Computed values

Ti₂BiKO₆ (space group Pmm2, #25) was studied in SevenNet-l3i5 (machine-learned potential), where its volume equals 13.9 Å3/atom.
Experiment gives VCaO3 (perovskite type, Pnma) a density of 4.291 g/cm³ (X-ray cell volume). Within r²SCAN, VCaO₃ (space group Cmcm, #63) is found to have a crystallographic density Dx of 2.769 g/cm3, an avg. NN distance rNN of 1.887 angstrom, a unit-cell parameter a of 5.485 angstrom, a lattice parameter b of 11.40 angstrom, a c-axis length of 5.334 angstrom and an average distance from the Ca site to its first coordination shell of 2.239 angstrom.
Within r²SCAN, weberite-type TaLa₃O₇ (+1% uniaxial strain along [100]) is found to have a volume of 15.0 Å3/atom.
Within MN12-SX, Al₂PSbO₈ (space group Cmmm, #65) is found to have a calculated VBM–CBM gap of 4.66 eV.
GaCuCl₄ (space group I-4, #82) (+2% biaxial strain in the (001) plane) was studied in r²SCAN, where its perpendicular strain ε⊥ along the (001) normal equals -1.718 %.
Within LAK, GePb₂Si₂C₄Sn (space group P1, #1) (remark: doubtful: it includes the strain energy of another functional's geometry) is found to have a formation energy from the elements of 0.74 eV atom⁻¹.
Within r²SCAN, SnScAl₂ (space group P4/mmm, #123) (on the lattice of Mg2ScSn) is found to have a DOS within ~0.2 eV of EF of 0.501 states/eV per atom, a directionally averaged bare plasma frequency of 6.502 eV, an ωp (basal plane) of 6.186 eV, a Drude plasma energy ħω_p along the c axis of 7.092 eV, a directionally averaged resistivity–mean free path product of 11.01 10⁻¹⁶ Ω m² and a resistivity–mean free path product in the basal plane of 12.29 10⁻¹⁶ Ω m².
Within PBEsol+DMFT, orthorhombic ruthenium ditelluride is found to have a maximum dynamically screened moment of a d shell in the paramagnetic state of 0.018 μB and a max. instantaneous d moment of 1.327 μB.
Within PET-OMAD-S (machine-learned potential), Zr5MoC2N4 (space group P-6m2) is found to have a modulus of rigidity (Hill average) of 130.2 GPa, an aggregate Young's modulus Y (VRH) of 329.2 GPa, an elastic stiffness constant C11 of 417.8 GPa, an elastic stiffness constant C12 of 141.8 GPa, an elastic stiffness constant C13 of 130.2 GPa and an elastic stiffness constant C33 of 450.1 GPa.
Within HISS, CoZr₂Si₂ (space group C2/m, #12) (+0.8% uniaxial strain along [010]) is found to have a volume of 15.6 Å3/atom.
Within TASK, TaLuSe₄ (space group P2/c, #13) (-3% uniaxial strain along [010], other dimensions held) is found to have a calculated smallest direct gap of 1.316 eV.
Within GGA-PBEsol, ordered ZnTe₀.₂₅S₀.₇₅ (space group P6₃mc, #186) is found to have a harmonic mean of the directional hole effective masses of 0.354 mₑ, a modulus of rigidity (Hill average) of 30.26 GPa, an aggregate Young's modulus Y (VRH) of 79.19 GPa, an elastic stiffness constant C11 of 110.1 GPa, an elastic stiffness constant C12 of 51.33 GPa and an elastic stiffness constant C13 of 40.97 GPa.
P₂Te₂O₇ (space group C2/m, #12) was studied in HSE, where its calculated smallest direct gap equals 2.737 eV.
W₂TaN₃ (space group P31m, #157) was studied in GGA-PBEsol, where its formation energy from the elements equals -0.39 eV atom⁻¹.
Within r²SCAN, Cu3Ir (space group I4/mmm) is found to have a volume of 12.3 Å3/atom.
Within vdW-DF-cx+U, Al₂MnS₂Se₂ (space group P1, #1) is found to have a net magnetization of 0.71 μB per atom.
Within r²SCAN+rVV10, Al₆Ga₂Mn (space group P-62m, #189) is found to have a DOS within ~0.2 eV of EF of 0.321 states/eV per atom.
TiZr₂NbN₄ (space group Pmm2, #25) was studied in r²SCAN, where its DOS within ~0.2 eV of EF equals 0.405 states/eV per atom.
Within AM05, ordered In₀.₅Al₀.₅Se (space group R3m, #160) is found to have a formation energy from the elements of -0.64 eV atom⁻¹.
Zn2Ga3AlO8 (space group R-3m) (+3% biaxial strain in the (0001) plane) was studied in r²SCAN, where its unit-cell parameter a equals 6.038 angstrom, its c-axis length equals 13.98 angstrom, its crystallographic density Dx equals 5.586 g/cm3, its avg. NN distance rNN equals 1.962 angstrom, its d_min(Zn–first shell) equals 1.957 angstrom and its longest Zn–X distance (X = first-shell neighbor) equals 2.020 angstrom.
InYNa₂O₄ (space group P2/m, #10) was studied in optB86b-vdW, where its formation energy from the elements equals -2.41 eV atom⁻¹.
TaLiO₂ (space group P6₃/mmc, #194) was studied in MACE-MPA-0 (machine-learned potential), where its modulus of rigidity (Hill average) equals 97.42 GPa, its aggregate Young's modulus Y (VRH) equals 245.9 GPa, its elastic stiffness constant C11 equals 338.3 GPa, its elastic stiffness constant C12 equals 130.0 GPa, its elastic stiffness constant C13 equals 65.04 GPa and its elastic stiffness constant C33 equals 356.1 GPa.
ordered Ba₀.₅Ca₀.₅Te (space group R3m, #160) was studied in LDA, where its calculated smallest direct gap equals 1.767 eV.
Al₄InAs₄Sb (space group R3m, #160) was studied in LAK (remark: doubtful: it includes the strain energy of another functional's geometry), where its formation energy from the elements equals -0.45 eV atom⁻¹.
ZnAu₂LaGe (space group I-4m2, #119) was studied in GGA-PBEsol, where its resistivity–mean free path product in the basal plane equals 12.33 10⁻¹⁶ Ω m², its ρ0 × λ (∥ c) equals 24.03 10⁻¹⁶ Ω m², its Poisson's ratio (Voigt–Reuss–Hill average) equals 0.385, its polycrystalline longitudinal sound velocity equals 3.577 km/s, its polycrystalline shear wave velocity equals 1.547 km/s and its Debye characteristic temperature from elastic data equals 190.2 K.
ScAcF₆ (space group R-3m, #166) (at 8 GPa) was studied in GGA-PBEsol (remark: without LO-TO splitting), where its highest-frequency Γ mode without LO–TO splitting equals 606 cm^-1.
SrPtGeSi2 (space group Fmm2) was studied in MACE-MPA-0 (machine-learned potential), where its volume equals 19.5 Å3/atom.
Nb5Ag (space group P4/mmm) was studied in r²SCAN (remark: without LO-TO splitting), where its highest-frequency Γ mode without LO–TO splitting equals 226 cm^-1.
otavite (cadmium carbonate) (at 3 GPa) was studied in r²SCAN, where its elastic stiffness constant C33 equals 115.9 GPa, its elastic stiffness constant C44 equals 41.20 GPa, its Poisson's ratio (Voigt–Reuss–Hill average) equals 0.359, its polycrystalline longitudinal sound velocity equals 5.811 km/s, its polycrystalline shear wave velocity equals 2.727 km/s and its Debye characteristic temperature from elastic data equals 407.7 K.
LaZnPO (space group R-3m) was studied in GGA-PBEsol, where its volume equals 17.9 Å3/atom.
Al₂GaScN₄ (space group P2/m, #10) was studied in HSE, where its volume equals 9.3 Å3/atom.
TaCo2Sb2 (space group P-3m1) was studied in PET-OMat-S (machine-learned potential) (remark: without LO-TO splitting), where its highest-frequency Γ mode without LO–TO splitting equals 232 cm^-1.